Q: What does r2SCAN+U give for clinopyroxene SrCoGe$_2$O$_6$?
A: The average volume per atom is 13 Å^3/atom.

Q: What does DFT-PBEsol give for Ti$_5$FeGe$_2$ (P$\bar{4}$m2, no. 115)?
A: The average volume per atom is 14 Å^3/atom.

Q: What does DFT-r2SCAN give for RbTl$_2$GaF$_6$ (Fm$\bar{3}$m, no. 225)?
A: The average volume per atom is 18 Å^3/atom.

Task: estimate the DFT-r2SCAN result for LiPbGaF$_6$ (P$\bar{3}$1c, no. 163).
Answer: average volume per atom 14 Å^3/atom